{"formula": "monoclinic La3Ge3Cl2", "sg": "C2/m", "case": "free holes", "xc": "HSE06+SOC", "thermoelectric power (TEP) at 900 K with doping of 1e+18 per cubic centimetre [μV/K]": -26, "thermoelectric power (TEP) at 900 K with doping of 1e+19 per cubic centimetre [μV/K]": -26, "thermoelectric power (TEP) at 900 K with doping of 1e+20 per cubic centimetre [μV/K]": -27, "thermoelectric power (TEP) at 900 K with doping of 1e+21 per cubic centimetre [μV/K]": -37}
{"formula": "monoclinic strontium monofluorophosphate", "sg": "P21/c", "case": "conduction electrons", "xc": "HSE06+SOC", "thermoelectric power (TEP) at 900 K with doping of 1e+18 per cubic centimetre [μV/K]": -542, "thermoelectric power (TEP) at 900 K with doping of 1e+19 per cubic centimetre [μV/K]": -346, "thermoelectric power (TEP) at 900 K with doping of 1e+20 per cubic centimetre [μV/K]": -162}
{"formula": "monoclinic CaS3O10", "sg": "P21/c", "case": "free holes", "xc": "HSE06+SOC", "remark": "The holes are so heavy that they may hop rather than move in bands, which the calculation assumes", "thermoelectric power (TEP) at 900 K with doping of 1e+18 per cubic centimetre [μV/K]": 785, "thermoelectric power (TEP) at 900 K with doping of 1e+19 per cubic centimetre [μV/K]": 587, "thermoelectric power (TEP) at 900 K with doping of 1e+20 per cubic centimetre [μV/K]": 388, "thermoelectric power (TEP) at 900 K with doping of 1e+21 per cubic centimetre [μV/K]": 188}
{"formula": "rhombohedral Ga3O3(PO4)", "sg": "R3m", "case": "conduction electrons", "xc": "r2SCAN+SOC", "thermoelectric power (TEP) at 900 K with doping of 1e+18 per cubic centimetre [μV/K]": -505, "thermoelectric power (TEP) at 900 K with doping of 1e+19 per cubic centimetre [μV/K]": -309, "thermoelectric power (TEP) at 900 K with doping of 1e+20 per cubic centimetre [μV/K]": -133}
{"formula": "Cd2OS", "sg": "Cmc21", "case": "electrons", "xc": "r2SCAN+SOC", "remark": "The undoped crystal's own electrons and holes change the coefficient by 10 μV/K or more up to 10¹⁸ per cm³ at 600 K and up to 10¹⁹ at 900 K, and the second set's often at heavier doping and lower temperature too. Those values hang on the gap, and on giving electrons and holes the same relaxation time. r2SCAN usually makes a gap too narrow. HSE06 gives these bands a gap of 1.06 eV", "thermoelectric power (TEP) at 900 K with doping of 1e+18 per cubic centimetre [μV/K]": -169, "thermoelectric power (TEP) at 900 K with doping of 1e+19 per cubic centimetre [μV/K]": -183, "thermoelectric power (TEP) at 900 K with doping of 1e+20 per cubic centimetre [μV/K]": -72}
{"formula": "tetragonal CuScOSe", "sg": "P4/nmm", "case": "free holes", "xc": "HSE06+SOC", "thermoelectric power (TEP) at 900 K with doping of 1e+18 per cubic centimetre [μV/K]": 753, "thermoelectric power (TEP) at 900 K with doping of 1e+19 per cubic centimetre [μV/K]": 554, "thermoelectric power (TEP) at 900 K with doping of 1e+20 per cubic centimetre [μV/K]": 357, "thermoelectric power (TEP) at 900 K with doping of 1e+21 per cubic centimetre [μV/K]": 167}
{"formula": "3R-silver indium oxide", "case": "conduction electrons", "xc": "HSE06+SOC", "thermoelectric power (TEP) at 900 K with doping of 1e+18 per cubic centimetre [μV/K]": -496, "thermoelectric power (TEP) at 900 K with doping of 1e+19 per cubic centimetre [μV/K]": -300, "thermoelectric power (TEP) at 900 K with doping of 1e+20 per cubic centimetre [μV/K]": -127}
{"formula": "rhombohedral rhodium(III) fluoride", "sg": "R-3c", "case": "conduction electrons", "xc": "r2SCAN+SOC", "remark": "The undoped crystal's own electrons and holes change the coefficient by 10 μV/K or more up to 10¹⁸ per cm³ at 900 K, and the second set's often at heavier doping and lower temperature too. Those values hang on the gap, and on giving electrons and holes the same relaxation time. r2SCAN usually makes a gap too narrow. HSE06 gives these bands a gap of 3.12 eV", "thermoelectric power (TEP) at 900 K with doping of 1e+18 per cubic centimetre [μV/K]": -782, "thermoelectric power (TEP) at 900 K with doping of 1e+19 per cubic centimetre [μV/K]": -692, "thermoelectric power (TEP) at 900 K with doping of 1e+20 per cubic centimetre [μV/K]": -495, "thermoelectric power (TEP) at 900 K with doping of 1e+21 per cubic centimetre [μV/K]": -296}